formula, symmetry, system, theory, remark, result
Co2Ge, P4/nmm, "neutral Co-on-Ge antisite, 24-atom cell", DFT-HSE06, -, density of states within about 0.4 eV of the Fermi energy 0.294 states/eV per atom; spin polarisation of the electronic states near the Fermi level 5.02 %; M_tot per cell 26.87 μB; maximum atom-resolved spin moment 2.181 μB
PtZnCo7, "Imm2, no. 44", -, PET-OMat-S (machine-learned potential), -, atomic volume 11.8 A^3/atom
SrCaRhGa, "R3m, no. 160", -, PET-OMAD-S (machine-learned potential), -, G_VRH 15.51 GPa; Young's modulus E in the Hill approximation 40.72 GPa; elastic stiffness constant C11 65.55 GPa; elastic stiffness constant C12 40.10 GPa; elastic stiffness constant C13 14.81 GPa; elastic stiffness constant C33 60.41 GPa
Au2InAl3, "P-4m2, no. 115", "neutral native Au interstitial, 24-atom cell", DFT-PBEsol, -, density of states within about 0.4 eV of the Fermi energy 0.258 states/eV per atom
Pd3NiZn2, "Cmmm, no. 65", "(0 1 0) facet, 19.0 Å film", HISS, -, density of states within about 0.2 eV of the Fermi energy 0.212 states/eV per atom; maximum atom-resolved spin moment 1.017 μB
CaAu2In2, "P-1, no. 2", "Tl-for-In substitution (5-fold site), 1 in 12", DFT-PBEsol, -, substitutional energy 0.49 eV
Zr5P2Se4, "C2/m, no. 12", "Sc-for-Zr substitution (site 1 of 3), 1 in 15", rev-vdW-DF2, doubtful: it includes the strain energy of another functional's geometry, substitutional energy -0.63 eV
GaIn3Sb3As, "Pm, no. 6", -, vdW-DF, -, calculated Eg 0.00 eV
Ir2Co, "C2/m, no. 12", "(1 0 0) facet, 9.3 Å film", DFT-r2SCAN, -, density of states within about 0.2 eV of the Fermi energy 0.998 states/eV per atom; spin polarisation of the electronic states near the Fermi level -16.48 %; maximum atom-resolved spin moment 2.151 μB
Y6FeIn2, "P-62m, no. 189", -, LDA (VWN), -, density of states within about 0.4 eV of the Fermi energy 1.376 states/eV per atom; maximum atom-resolved spin moment 0.976 μB
Sc5Ru, "P-1, no. 2", -, PET-OMat-S (machine-learned potential), -, G_VRH 30.08 GPa; Young's modulus E in the Hill approximation 77.53 GPa; νH 0.289; polycrystalline P-wave velocity 4.984 km s⁻¹; transverse elastic wave velocity in the polycrystal 2.716 km s⁻¹; θD from elastic constants 321.3 K
TiMo3S7Se, "Pm, no. 6", "Cl-for-S substitution (site 6 of 7), 1 in 28", rVV10, -, substitutional energy -0.91 eV
CsKNa2Te2, "P-3m1, no. 164", "(10-10) facet, 18.5 Å film", HSE12, -, calculated Eg 2.23 eV
Al7P2As5, Imm2, "neutral P-on-As antisite (site 1 of 3), 28-atom cell", DFT-HSE06, -, calculated largest eigenvalue gap in the neighborhood of the Fermi level 2.036 eV; calculated HOMO-LUMO energy gap ΔEHL 2.036 eV
Li2ReBr6, "P-31m, no. 162", -, rVV10, not the ground state, G_VRH 8.79 GPa; Young's modulus E in the Hill approximation 22.69 GPa; elastic stiffness constant C11 43.88 GPa; elastic stiffness constant C12 13.00 GPa; elastic stiffness constant C13 6.73 GPa; elastic stiffness constant C33 27.53 GPa
CoNi2, Immm, -, MACE-MPA-0 (machine-learned potential), -, heat of formation 0.00 eV per atom
YAu4, "C2/m, no. 12", "(0 0 1) facet, 9.4 Å film", rMS-RPBEl, doubtful: it includes the strain energy of another functional's geometry, surface formation energy 1.04 J/m²
Y2Sc3In2N7, "R3m, no. 160", "Hf-for-Sc substitution (site 3 of 3), 1 in 9", DFT-HSE06, doubtful: it includes the strain energy of another functional's geometry, substitutional energy 0.05 eV
Y2HoCs3Se6, C2/m, -, DFT-r2SCAN, doubtful, calculated Eg 1.25 eV
ZrTi3Se8, R-3m, "sheet, 1 layer", HSE06+D3(BJ), doubtful, calculated Eg^dir 0.317 eV
Rb2NaHgF6, "Fm-3m, no. 225", "In-for-Hg substitution, 1 in 4", DFT-HSE06, "doubtful: the average over energy may be far from the value at the Fermi level itself, and can even change the other way", density of states within about 0.4 eV of the Fermi energy 0.376 states/eV per atom
Hf2TiPt2Ni2As4, "Pm, no. 6", "Pd-for-Ni substitution (9-fold site), 1 in 6", DFT-PBEsol, -, density of states within about 0.4 eV of the Fermi energy 0.363 states/eV per atom
NiCu3, Pmmn, "(001) surface, 8.6 Å film", HSE12s, doubtful: it includes the strain energy of another functional's geometry, surface formation energy 1.37 J/m²
Hf6GeAs2, P-62m, "(10-10) surface, 18.7 Å film", HSE12s, -, calculated Eg 0.00 eV
MgCu2SnTe4, "P-42m, no. 111", "neutral missing Sn atom, 32-atom cell, from the pure elements", DFT-r2SCAN, -, defect formation energy 2.39 eV
Hf4SnC2Se, "P-6m2, no. 187", "(11-20) facet, 8.4 Å film", r2SCAN+SOC, doubtful: it includes the strain energy of another functional's geometry, surface formation energy 2.11 J/m²
matlockite-type PbFI, -, "sheet, 1 layer", DFT (LDA), -, IP 6.73 eV
Sc6IrAg5, "Cmmm, no. 65", "(0 1 0) facet, 21.4 Å film", DFT-PBEsol, -, work function φ 3.73 eV
Hg2Zn2S3Se, Cm, -, vdW-DF-cx, -, harmonic mean of the directional hole effective masses 0.183 m_e
MoSi2-type Ti2Pd, I4/mmm, "Re substituting for Pd, 1 in 9", DFT-r2SCAN, -, substitutional energy 0.46 eV
Sb6SSe3Te5, Cm, -, rVV10, -, atomic volume 31.2 A^3/atom
HfZr3Sb2As2, "P3m1, no. 156", -, DFT-r2SCAN, -, density of states within about 0.4 eV of the Fermi energy 0.311 states/eV per atom